Computed values

compound	symmetry	system	method	remark	defect formation enthalpy ΔHf [eV]
ferroelectric LN	R3c	neutral Nb vacancy defect (VNb), 40-atom supercell, referenced to the pure elements	PBEsol	-	17.53
O8 Sc1 Ta2 Y1	P2	neutral O vacancy defect (VO) (next to 1 Sc, 1 Ta and 1 Y), 24-atom supercell, referenced to the pure elements	PBE	doubtful: it includes the strain energy of another functional's geometry	6.76
C1 In1 Mg1 Zr1	P-6m2	neutral Zr vacancy defect (VZr), 32-atom supercell, referenced to the pure elements	r2SCAN	-	5.72
Co3 Mo1 Ni3 Ta1	Amm2	neutral Ta-on-Co antisite defect (TaCo) (site 1 of 2), 32-atom supercell, referenced to the pure elements	PET-OMat-S (machine-learned potential)	-	1.23
pyrite-type gold diantimonide	-	neutral Au vacancy defect (VAu), in the gold-rich limit, using a cell of 24 atoms	LAK	doubtful: it includes the strain energy of another functional's geometry	1.07
H-phase Ti2AlN	-	neutral native Al interstitial (Al_i), 32-atom supercell, referenced to the pure elements	PBE	doubtful: it includes the strain energy of another functional's geometry	3.58
WMoTe4	P-6m2	neutral F interstitial, 24-atom cell, from the pure elements	LDA	doubtful: it includes the strain energy of another functional's geometry	-1.71
MgTa2O6	P42/mnm	neutral Mg vacancy, 36-atom cell, from the pure elements	SevenNet-0 (machine-learned potential)	-	8.34
C2 Nb1 Ta1	R-3m	neutral O interstitial defect (O_i), 28-atom supercell, referenced to the pure elements	WC	doubtful: it includes the strain energy of another functional's geometry	1.42
aluminum arsenide (AlAs)	-	neutral As-on-Al antisite defect (AsAl), in the arsenic-rich limit, using a cell of 32 atoms	PBE+D3(BJ)	-	1.43
C8 Si7 Sn1	Pm	neutral H interstitial defect (H_i), 32-atom supercell, referenced to the pure elements	PBE+D3	doubtful: it includes the strain energy of another functional's geometry	2.60
Ag3Pd	Pm-3m	neutral Ag vacancy, 32-atom cell, Ag-rich	PET-OMAD-S (machine-learned potential)	-	1.32
L12 La3In	Pm-3m	neutral La vacancy, 32-atom cell, In-rich	PET-MAD-S 1.6 (machine-learned potential)	-	0.34
aluminium sulphide (Al2S3)	R-3c	neutral F interstitial defect (F_i), in the aluminum-rich limit, using a cell of 30 atoms	PBEsol	-	-0.45
niobium disulphide (NbS2)	-	neutral Nb vacancy defect (VNb) in a sheet, in the sulfur-rich limit, using a cell of 36 atoms	PBE	-	2.85
Ge6 Se5 Te1	Cm	neutral Ge vacancy defect (VGe) (site 3 of 4), 36-atom supercell, referenced to the pure elements	PBE+rVV10L	doubtful: it includes the strain energy of another functional's geometry	0.59
Zr3GeO8	I-42m	neutral Ge-on-Zr antisite (8-fold site), 24-atom cell, from the pure elements	PBEsol	-	7.97
LaIrIn5	P4/mmm	neutral La vacancy, 28-atom cell, from the pure elements	PBE	-	2.84
Li2 Pt1 Sb1	F-43m	neutral Li-on-Pt antisite defect (LiPt), 32-atom supercell, referenced to the pure elements	PBE	-	0.60
Co1 Ni1 Si1	F-43m	neutral Ni-on-Co antisite defect (NiCo), 24-atom supercell, referenced to the pure elements	PW91	doubtful: it includes the strain energy of another functional's geometry	-0.44
Al1 Ga1 N2	P-4m2	neutral Al vacancy defect (VAl), 32-atom supercell, referenced to the pure elements	PBEsol	doubtful: the cell, or its vacuum, may be too small for this result	8.46
β-silicon nitride	P63/m	neutral Si vacancy defect (VSi), in the silicon-rich limit, using a cell of 28 atoms	PBEsol	-	11.91
Al1 Ga1	C2/m	neutral Ga vacancy defect (VGa), in the aluminum-rich limit, using a cell of 36 atoms	r2SCAN	doubtful: it includes the strain energy of another functional's geometry	0.30
Al1 As3 Ga1 In1	Imm2	neutral In-on-Ga antisite defect (InGa), 30-atom supercell, referenced to the pure elements	MACE-MPA-0 (machine-learned potential)	-	0.27
MgTiTa2O8	P2	neutral O interstitial, 24-atom cell, from the pure elements	PBEsol	-	1.71
Al2 As3 Ga1	I-4m2	neutral native Ga interstitial (Ga_i), 30-atom supercell, referenced to the pure elements	RPBE	doubtful: it includes the strain energy of another functional's geometry	3.29
Ga1 In5 N6	P3m1	neutral N vacancy defect (VN) (site 6 of 6), 36-atom supercell, referenced to the pure elements	MACE-MPA-0 (machine-learned potential)	-	1.49
zinc-blende InAs	F-43m	neutral As-on-In antisite, 32-atom cell, In-rich	SevenNet-0+D3(BJ) (machine-learned potential)	-	1.36
orthorhombic lanthanum dititanate	Cmc21	neutral O vacancy defect (VO) (site 3 of 7), 44-atom supercell, referenced to the pure elements	PBEsol	-	5.50
Ge15 Si1	P3m1	neutral Si-on-Ge antisite defect (SiGe) (site 4 of 15), in the germanium-rich limit, using a cell of 48 atoms	PBEsol	doubtful	-0.16
Nb1 S8 Ta3	C2/m	neutral Ta vacancy defect (VTa) (site 2 of 2), 24-atom supercell, referenced to the pure elements	PBE+D3(BJ)	-	5.11
RuCoNi2Si8	P4/mmm	neutral Co interstitial, 24-atom cell, from the pure elements	PBE	-	-0.44